Computed values

PBEsol run on cubic BaF2 (space group Fm-3m), -1.5% uniaxial strain along [110] finished: E_strained − E_unstrained = 0.942 meV per atom, uniaxial tensile stress (negative in compression) = -1.002 GPa
PBE+D3(BJ) run on Zn2SSe (space group P-4m2), +4.5% biaxial strain in (001), no Poisson relaxation finished: E_strained − E_unstrained = 35.11 meV per atom, average in-plane stress (tensile positive) = 5.616 GPa
PBEsol run on SrAlSiH (space group P3m1), -2.25% biaxial strain in (0001), no Poisson relaxation finished: E_strained − E_unstrained = 12.52 meV per atom, average in-plane stress (tensile positive) = -4.899 GPa
PET-OMat-S+D3(BJ) (machine-learned potential) run on SiSn (space group P-6m2), -2.4% biaxial strain in (0001), no Poisson relaxation finished: E_strained − E_unstrained = 15.29 meV per atom, average in-plane stress (tensile positive) = -3.970 GPa
MEAM (force field) run on B11 ZrAg, +2.4% [110] uniaxial strain finished: E_strained − E_unstrained = 4.591 meV per atom, uniaxial tensile stress (negative in compression) = 3.057 GPa
rigid-ion Morse (force field) run on Mg2SiO4 (space group Fd-3m), +1.6% biaxial strain in the (001) plane finished: E_strained − E_unstrained = 4.638 meV per atom, average in-plane stress (tensile positive) = 4.639 GPa
MEAM (force field) run on PtCu3 (space group Pm-3m), +1.5% biaxial strain in (111), no Poisson relaxation finished: E_strained − E_unstrained = 6.133 meV per atom, average in-plane stress (tensile positive) = 4.929 GPa
vdW-DF-cx run on half-Heusler ScNiSb (space group F-43m), +1.5% biaxial strain in the (001) plane finished: E_strained − E_unstrained = 6.075 meV per atom, average in-plane stress (tensile positive) = 3.366 GPa